First-principles data

* IGZO (InGaZnO4) (#10), Al_Ga-V_Zn, Ga and Zn ordered in rows, charge -2, atom: Al with 5 O at 1.76 to 2.10 Å, part of the defect: HSE06 ΔSCF on r²SCAN geometries (remark: such values missed their lab check, which had only other elements) Al 2p binding energy minus that of aluminum substituting for gallium in charge state 0 -0.84 eV
* amorphous Al2O3/amorphous SiO2 heterostructure, Al atom (bonded to 4 O at 1.70 to 1.93 Å; 2.6 Å from the defect's centre; 3.0 Å into the amorphous Al2O3 from the interface) at an O vacancy (charge +2; 0.6 Å into the amorphous Al2O3 from the interface) in a stack: HSE06 ΔSCF (remark: atoms' shifts narrowly missed their lab check; one small model of the interface; the frozen core made Al's shifts 12% off in test molecules) Al 2p core-level shift (CLS) referenced to the same atom in the defect-free cell 2.07 eV
* α-aluminum oxide (#167), N_i, charge +3, atom: Al with 6 O at 1.82 to 2.17 Å and 1 N at 2.19 Å, 2.2 Å from the defect: HSE06 ΔSCF on r²SCAN geometries (remark: such values missed their lab check, which had only other elements; metastable, as the same atoms form a lower defect) Al 2p core-level shift (CLS) referenced to the ideal bulk crystal 1.55 eV
* Al2O3 on cation-terminated In0.5Ga0.5As(001), Al atom (bonded to 4 O at 1.75 to 1.86 Å; 1.1 Å into the amorphous Al2O3 from the interface) in a stack: r²SCAN ΔSCF on HSE06 geometries (remark: atoms' shifts narrowly missed their lab check; one small model of the interface; the alloy is an ordered stand-in; the frozen core made Al's shifts 12% off in test molecules) Al 2p core-electron binding energy shift (ΔCEBE), with the a-Al2O3 interior average set to zero -0.12 eV